Computed values

the gas-phase dissociative electron attachment e⁻ + Bi(vinyl)2 → Bi(vinyl) + C2H3⁻ by r2SCAN-D4//ωB97X-D3(BJ) (remark: not checked against measurements) → thermodynamic energy threshold E_thr at 0 K 1.58 eV
(001)-oriented silicon with a chemisorbed hydrogen adlayer (2×1 reconstruction), reaction Ga(CH3)3(g) + H* → Ga(CH3)2* + CH4(g) (exchange with a surface group; the two bonds swap partners) at a surface Si atom, 2.36 nm² cell by transition-state theory on HSE06-D3(BJ)//r2SCAN+rVV10 with a ωB97M-V cluster correction (remark: not checked against measurements) → log10 of the reaction rate per free site (s⁻¹) from the gas phase at 1 Torr and 400 °C -6.1, log10 of the reaction rate per free site (s⁻¹) from the gas phase at 1 Torr and 600 °C -4.4, log10 of the reaction rate per free site (s⁻¹) from the gas phase at 1 Torr and 800 °C -3.3, log10 of the reaction rate per free site (s⁻¹) from the gas phase at 1 Torr and 1000 °C -2.5, log10 surface reaction rate constant (s⁻¹, from the adsorbed state, 400 °C) 1.8, log10 surface reaction rate constant (s⁻¹, from the adsorbed state, 600 °C) 4.1
an isolated pair of neutral Fe and Lu atoms, lowest electronic state found, spin-unrestricted by scalar-relativistic r2SCAN → net number of unpaired electrons at 1.3 Å 1, net number of unpaired electrons at 1.4 Å 1, net number of unpaired electrons at 1.5 Å 1, net number of unpaired electrons at 1.6 Å 1
CHCHCHCCH* → CHCHCCH* + CH* on Al-terminated θ-CuAl2(001) by rev-vdW-DF2 → length of the breaking C-C bond at the TS 2.04 Å, ν‡ (magnitude of the imaginary frequency, fixed slab) 305 cm-1, net Bader charge of the adsorbate at the transition state -4.24 e, ZPE(TS) − ZPE(reactant state) -0.11 eV
H-adatom-decorated Hf_W in isolated 1L 2H-WS2 by r2SCAN+rVV10 (remark: the same atoms are lower as another defect; such values missed their lab check) → (-1/0) thermodynamic transition level above the valence band edge 0.72 eV, (-1/0) thermodynamic transition level below the conduction band edge 1.25 eV, charge-state transition energy E(0/-1) on the absolute vacuum scale -5.23 eV
the reaction CH2C(CH2)O* + O* → CH2C(CH)O* + OH* on Ru(10-15) by optB88-vdW//rev-vdW-DF2 (remark: the same calculation in rev-vdW-DF2 missed its lab check) → ΔE‡ from the separately adsorbed reactants 1.77 eV
non-defect Hf-O bond near the interface of a-InGaZn4O7 covered by a-HfO2, 1.7 Å into the amorphous HfO2 from interface 2, total charge 0, reaction: Hf-O + H2 → Hf-H + H-O by HSE06 + transition-state theory with a kT/h prefactor (remark: one path at one site in one model; not checked against measurements) → order of magnitude, log10(k/s⁻¹), of the forward rate with zero-point vibrational energy correction at 125 °C 9.2, order of magnitude, log10(k/s⁻¹), of the forward rate with zero-point vibrational energy correction at 400 °C 11.0, log10 k_−1 (k_−1 in s⁻¹, reverse step, ZPE-corrected) at 125 °C 6.4, log10 k_−1 (k_−1 in s⁻¹, reverse step, ZPE-corrected) at 400 °C 9.3
•Ga≡N3 defect near the interface of Si3N4 on polar-face Al0.25Ga0.75N, 0.6 Å into the Al0.25Ga0.75N from interface 1, the metal face, (0001), of Al0.25Ga0.75N against Si3N4, total charge 0, reaction: Ga• + H2O → Ga-OH + H by HISS (remark: one path at one site in one model; the bonds that change differ from those named; the products have a lower arrangement; not checked against measurements) → E_FS relative to neutral DB + H2O(g) 0.01 eV
SiOCH model surface of methylated a-SiO2 (2.8 Si-CH3/nm², 1.4 OH/nm²), Si3H8 adsorbed, 1.45 nm² cell by r2SCAN+rVV10 (remark: one patch of a glass that a learned potential made; the slab may have a lower form) → Δμ_z of the cell on adsorption, with z along the outward normal and positive meaning positive end outward -0.07 e Å, vibrational zero-point term in the adsorption energy 0.04 eV, entropy change upon adsorption within the harmonic approximation, T = 250 °C, p = 1 bar -163 J/(mol K)
Cl_i defect in amorphous In-Zn oxide, cation ratio In:Zn = 1:3, at a site where it rests at charge -1 as a chloride ion, with Cl bonded to Zn at 2.37 Å, Zn at 2.56 Å, Zn at 2.73 Å, Zn at 2.74 Å, Zn at 2.79 Å, Zn at 2.84 Å, Fermi level at the conduction band minimum, against ½Cl2 by HSE (remark: a learned potential made the glass; not checked against measurements; one site in one model; includes a lasting rearrangement of the glass) → ΔE_f (charge -1) 0.12 eV
NH3 adsorbed on Si0.5Ge0.5(100)-(2×1), with one H on each dimer atom, coverage 0.82 per nm², intact by HSE06-D3//r2SCAN+rVV10 (remark: not checked against measurements; one random arrangement of the alloy) → electronic adsorption energy ΔE_ads, exothermic negative -0.28 eV
Al2SiO5 in non-crystalline form, one H2O molecule, at one cell's lowest site, centred 2.23 Å from the nearest atom of the undisturbed glass, closest contact H to O 1.61 Å, at rest by r2SCAN+rVV10 (remark: a learned potential made the glass; bonds of the glass change; for the intact gas, which may also react with the glass) → highest harmonic frequency of the guest (host atoms fixed) 3700 cm-1, harmonic wavenumber ν̃ of the 2nd highest guest mode in a rigid glass matrix 2950 cm-1, harmonic vibrational frequency of the guest's 3rd highest mode with the glass atoms frozen 1640 cm-1, 4th highest harmonic frequency of the guest (host atoms fixed) 870 cm-1, 5th highest harmonic frequency of the guest (host atoms fixed) 790 cm-1, 6th highest harmonic frequency of the guest (host atoms fixed) 470 cm-1
*Al(CH2CHCH2)Cl → *Al(CH2CHCH2) + *Cl on the Al/Ni-terminated NiAl(110) facet by optB88-vdW//rev-vdW-DF2 (remark: the same calculation in rev-vdW-DF2 missed its lab check) → activation energy (E_a) relative to the adsorbed reactant state 0.72 eV
8-formula-unit perovskite CaTiO3 cell containing 2 Al in place of Ti and 1 vacant O site, lowest arrangement found, stress-free, space group P1 by r2SCAN+rVV10 (remark: not checked against measurements) → largest oxygen shift from the ideal position 0.49 Å
wurtzite BeO, Be-site Ge by r2SCAN with HSE06 band edges (remark: not converged with the cell's size; an unsure finite-size correction; a charge may not be stable; the host's gap may be too narrow) → (-4/-3) thermodynamic transition level above the valence band edge 8.53 eV, (-4/-3) thermodynamic transition level below the conduction band edge 1.04 eV
freestanding HfO2 membrane with (110) faces and 16 cation layers, derived from the polar oIII polymorph (Pca2_1), polar axis c, bare by r2SCAN+rVV10 (remark: the same calculation in HSE06 missed its lab check; the k-mesh can miss a band edge) → ionisation potential from the bulk valence band maximum averaged over the two faces 6.24 eV